{"formula": "CF3CHO adsorbed on Ru(0001)", "xc": "RPBE//rev-vdW-DF2", "remark": "the same calculation in rev-vdW-DF2 missed its lab check", "surface binding energy of the adsorbate, Eb (negative if bound) [eV]": -0.44, "formation energy with H2O(g), CH4(g), HF(g) and H2(g) as reference species [eV]": 4.87}